Computed values

With DD-RSH-CAM, we obtain for Ca3SeC3 in P-6m2 a photon energy at which the absorption coefficient reaches 10 μm⁻¹ of 3.167 eV, a reflectivity at 589 nm of 17.26 %, a real refractive index (589 nm) of 2.421, a k (589 nm) of 0.000, a real refractive index (193 nm) of 2.313 and a k (193 nm) of 0.932.
Calculations on S1 Se1 W1 in Pnnm with B3PW91 yield a photon energy at which the absorption coefficient reaches 10 μm⁻¹ of 2.793 eV, a reflectivity at 589 nm of 31.44 %, a real refractive index (589 nm) of 3.553, a k (589 nm) of 0.000, a real refractive index (193 nm) of 2.790 and a k (193 nm) of 2.187.
With r²SCAN, we obtain for Al8 As4 Ga1 In1 Sb6 in Pm a photon energy at which the absorption coefficient reaches 10 μm⁻¹ of 2.353 eV, a reflectivity at 589 nm of 34.69 %, a real refractive index (589 nm) of 3.848, a k (589 nm) of 0.249, a real refractive index (193 nm) of 0.990 and a k (193 nm) of 2.436.
With r²SCAN, we obtain for delafossite CuGaO2 in R-3m a photon energy at which the absorption coefficient reaches 10 μm⁻¹ of 2.912 eV, a reflectivity at 589 nm of 18.57 %, a real refractive index (589 nm) of 2.515, a k (589 nm) of 0.001, a real refractive index (193 nm) of 1.937 and a k (193 nm) of 0.739.
Calculations on Be1 Ge1 P2 in Fdd2 with evGW@r2SCAN yield a photon energy at which the absorption coefficient reaches 10 μm⁻¹ of 3.213 eV, a reflectivity at 589 nm of 28.88 %, a real refractive index (589 nm) of 3.323, a k (589 nm) of 0.000, a real refractive index (193 nm) of 2.128 and a k (193 nm) of 3.123.
With GGA-PBEsol, we obtain for Al1 H1 Ra1 Si1 in P3m1 a photon energy at which the absorption coefficient reaches 10 μm⁻¹ of 1.270 eV, a reflectivity at 589 nm of 50.19 %, a real refractive index (589 nm) of 4.947, a k (589 nm) of 2.089, a real refractive index (193 nm) of 1.138 and a k (193 nm) of 1.943.
Calculations on As1 B4 P3 in P-43m with HSE yield a photon energy at which the absorption coefficient reaches 10 μm⁻¹ of 4.337 eV, a reflectivity at 589 nm of 24.15 %, a real refractive index (589 nm) of 2.933, a k (589 nm) of 0.006, a real refractive index (193 nm) of 4.812 and a k (193 nm) of 1.627.
With TASK, we obtain for Al1 As3 Ga3 In2 Sb3 in P1 a photon energy at which the absorption coefficient reaches 10 μm⁻¹ of 2.196 eV, a reflectivity at 589 nm of 32.60 %, a real refractive index (589 nm) of 3.610, a k (589 nm) of 0.414, a real refractive index (193 nm) of 1.436 and a k (193 nm) of 2.530.